{"compound": "tetragonal Au2Cu3", "space_group": "I4/mmm", "system": "at 3 GPa", "method": "rVV10", "N(E) within ~0.2 eV of EF [states/eV per atom]": 0.287}
{"compound": "rhombohedral Al5PAs2Sb2", "space_group": "R3m", "method": "PBEsol", "elastic constant C13 [GPa]": 34.97, "elastic constant C33 [GPa]": 129.1, "elastic constant C44 [GPa]": 30.54, "VRH Poisson's ratio": 0.271, "Vickers hardness (empirical model) [GPa]": 5.297, "polycrystalline longitudinal sound velocity [km/s]": 5.453}
{"compound": "tetragonal MgHg2ZnS4", "space_group": "I-42m", "method": "PBEsol", "direction-averaged hole mass mh (harmonic mean) [m₀]": 0.258, "G_VRH [GPa]": 19.40, "Hill Young's modulus EH [GPa]": 52.82, "elastic constant C11 [GPa]": 80.09, "elastic constant C12 [GPa]": 56.71}
{"compound": "rhombohedral In7P2AsSb4", "space_group": "R3m", "method": "PBEsol", "B0 [GPa]": 49}